We ran r²SCAN shifted to the HSE06 gap on CaIn<sub>2</sub>SnO<sub>6</sub> in #146 and found that its n<sub>o</sub>(589 nm) is 2.00 and its refractive index n in the crystallographic c direction at λ = 589 nm is 1.96.
We ran r²SCAN shifted to the HSE06 gap on Bi<sub>6</sub>ZnO<sub>4</sub>(AsO<sub>4</sub>)<sub>4</sub> in #1 and found that its n(589 nm) at 29° from the b axis is 2.11, its n(589 nm) at 58° from the a axis is 2.14 and its n(589 nm) at 20° from c is 2.15.
We ran r²SCAN+rVV10 shifted to the HSE06 gap on Rb<sub>4</sub>AuHCl<sub>2</sub> in #10 and found that its refractive index at 589 nm nearly parallel to a* is 1.75, its n(589 nm) at 3° from c is 1.77 and its n (E ∥ b, λ = 589 nm) is 1.78.
We ran r²SCAN+rVV10 shifted to the HSE06 gap on TlAuH<sub>2</sub>F<sub>8</sub> in #2 and found that its n(589 nm) at 56° from the b axis is 1.63, its n(589 nm) at 35° from c is 1.74 and its n(589 nm) at 33° from the a axis is 1.90.